Crystal & System & Method & ¹³C isotropic hyperfine parameter a$_{iso}$ [MHz] & ¹³C anisotropic hyperfine parameter b (A∥ = a + 2b) [MHz] & Atomic spin population (Voronoi partitioning) [electrons] \\
\hline
4H-SiC & complex formed by Sc on the Si site and vanadium on the Si site, 4H polytype, charge -1, spin 1/2, on the quasi-cubic site of Si and the quasi-cubic site of Si, about C1 symmetry, nucleus: C with 2 Si at 1.82 to 1.83 Å, 1 V at 1.88 Å and 1 Sc at 2.12 Å, 1.88 Å from the atom with the most spin & DD-PBE0 on HSE06 geometries & -22.5 & -3.97 & -0.030 \\